First-principles data

ωB97M-V//ωB97X-D3(BJ) run on gaseous InCl3(CO), name: carbonyltrichloroindium finished: ΔE_relax (cation, neutral geometry → cation geometry) = -0.97 eV
ωB97M-V//ωB97X-D3(BJ) run on gaseous SiH3(NEt2), name: (diethylamino)silane finished: ΔE_relax (cation, neutral geometry → cation geometry) = -0.45 eV
ωB97M-V//ωB97X-D3(BJ) run on gaseous Mo(MeCp)(CO)(NO), name: carbonyl(methylcyclopentadienyl)(nitrosyl)molybdenum finished: ΔE_relax (cation, neutral geometry → cation geometry) = -0.22 eV, E(anion//anion) − E(anion//neutral) = -0.30 eV
ωB97M-V//ωB97X-D3(BJ) run on gaseous AsH(NMe2), name: (dimethylamido)hydridoarsenic finished: ΔE_relax (cation, neutral geometry → cation geometry) = -0.23 eV, E(anion//anion) − E(anion//neutral) = -0.51 eV
ωB97M-V//ωB97X-D3(BJ) run on gaseous MoCl3(NCMe), name: (acetonitrile)trichloromolybdenum finished: ΔE_relax (cation, neutral geometry → cation geometry) = -0.93 eV, E(anion//anion) − E(anion//neutral) = -0.96 eV
ωB97M-V//ωB97X-D3(BJ) run on gaseous Ni(CO)(PH3), name: carbonyl(phosphine)nickel finished: ΔE_relax (cation, neutral geometry → cation geometry) = -0.36 eV
ωB97M-V//ωB97X-D3(BJ) run on gaseous Al(NEt2)3, name: tris(diethylamido)aluminium finished: ΔE_relax (cation, neutral geometry → cation geometry) = -0.50 eV
ωB97M-V//ωB97X-D3(BJ) run on gaseous SiH(NsBu2), name: (di-sec-butylamido)hydridosilicon finished: ΔE_relax (cation, neutral geometry → cation geometry) = -0.48 eV